Computed values

formula & space group & case & method & remark & result & experiment \\
\hline
Cr3Si-type AlNb3 & - & Y_Nb, substituted fraction x = 1/24 & r²SCAN & - & energy of substitution 1.08 eV & - \\
B3 BeS & - & Ge_S, substituted fraction x = 1/27 & mBEEF & - & M_tot per cell 2 Bohr magnetons; largest local magnetic moment (spin contribution) 0.616 Bohr magnetons & - \\
Ti3In & I4/mmm & (100) surface, 8.0 Å film & r2SCAN+rVV10 & doubtful: it includes the strain energy of another functional's geometry & surface energy γ 2.00 J/m² & - \\
ilmenite-type TiZnO3 & - & substitutional vanadium on the zinc site, 12.5% V-doped & r2SCAN50 & - & calculated ε(lowest unoccupied) − ε(highest occupied) 5.811 eV; M_tot per cell 3 Bohr magnetons; largest local magnetic moment (spin contribution) 2.445 Bohr magnetons & - \\
tetragonal Sr2SiO4 & I4/mmm & - & rigid-ion Morse (force field) & - & V/N 12.5 Å³/atom & - \\
hexagonal GaB2 & P6/mmm & - & HSE06 & - & D(E) averaged from about 0.4 eV below to about 0.4 eV above EF 0.145 states/eV per atom & - \\
monoclinic Al3Cu7 & C2/m & (110)-oriented surface, 7.1-Å-thick slab & PBEsol & doubtful: the cells may differ in a second way, such as a distortion that only some of them made, so their differences needn't come from the stated change & workfunction 4.54 eV & - \\
Nb2NiSi2 & Immm & V substituting for Nb, 25% V & LDA & - & D(E) averaged from about 0.4 eV below to about 0.4 eV above EF 0.409 states/eV per atom & - \\
tetragonal AgY4La & P4/mmm & - & PBEsol & - & D(E) averaged from about 0.4 eV below to about 0.4 eV above EF 1.415 states/eV per atom & - \\
tetragonal AlAg3Cu2Co2 & P4mm & - & LDA & doubtful: it includes the strain energy of another functional's geometry & ΔEf 0.15 eV/atom & - \\
Mg2CdHgTe4 & Amm2 & neutral Li interstitial, 32-atom cell, from the pure elements & r²SCAN & - & formation enthalpy -0.19 eV & - \\
orthorhombic GaInPAs & Pmm2 & (010)-oriented surface, 10.2-Å-thick slab & r²SCAN & - & IP 5.04 eV & - \\
tetragonal CuPtCo & P4mm & (110)-oriented surface, 3.8-Å-thick slab & PBEsol+DMFT & - & maximum dynamically screened moment of a d shell in the paramagnetic state 1.686 Bohr magnetons; largest instantaneous d-electron local moment 1.930 Bohr magnetons; ratio of the quasiparticle effective mass to the band mass 4.196 & - \\
Ti3Pt2PdZn2Al & Amm2 & neutral Pt vacancy, 27-atom cell, from the pure elements & PBEsol & - & formation enthalpy 3.87 eV & - \\
tetragonal LaMg5Ba4 & P4/mmm & neutral V_Ba (8-fold site), 40-atom cell, μi = μi(pure element) & PBEsol & - & formation enthalpy 1.29 eV & - \\
CaCu4P2 & P42/mnm & (001) surface, 3.7 Å film & PBEsol & - & CBM depth below vacuum 3.77 eV & - \\
tetragonal AlIn2NAs2 & I-4m2 & (100)-oriented surface, 7.9-Å-thick slab & HSEsol & - & calculated minimum vertical band gap 0.515 eV & - \\
Mg4IrRh3 & R-3m & neutral Ir-on-Mg antisite (next to 3 Ir and 5 Rh), 32-atom cell & HSE06 & - & D(E) averaged from about 0.4 eV below to about 0.4 eV above EF 0.451 states/eV per atom & - \\
Ti3Cu2Al & P4/mmm & neutral Ti-on-Al antisite, 24-atom cell, from the pure elements & TM & doubtful: it includes the strain energy of another functional's geometry & formation enthalpy 0.96 eV & - \\
tetragonal InAgSe2 & - & - & HSE06 & - & calculated widest band gap in the vicinity of the Fermi level 0.955 eV; calculated ε(lowest unoccupied) − ε(highest occupied) 0.955 eV & band gap 1.18 eV \\
La4Ni3O8 & I4/mmm & S substituting for Ni (site 2 of 2), 1 in 6 & PBEsol+DMFT & - & maximum dynamically screened moment of a d shell in the paramagnetic state 0.629 Bohr magnetons; largest instantaneous d-electron local moment 1.058 Bohr magnetons & - \\
monoclinic MgNa4Si2Se6 & C2 & neutral Mg_Na (site 3 of 4), 26 atoms per supercell & DD-RSH-CAM & - & calculated widest band gap in the vicinity of the Fermi level 3.033 eV; M_tot per cell 1 Bohr magnetons; largest local magnetic moment (spin contribution) 0.140 Bohr magnetons & undoped MgNa4Si2Se6 (monoclinic, C2): band gap 2.85 eV \\
NbCrN & P4/nmm & (101) surface, 5.5 Å film & HSE06 & - & D(E) averaged from about 0.2 eV below to about 0.2 eV above EF 0.338 states/eV per atom & - \\
Ba2Zn6Sn3 & P31m & - & r2SCAN+SOC & - & D(E) averaged from about 0.4 eV below to about 0.4 eV above EF 0.244 states/eV per atom & - \\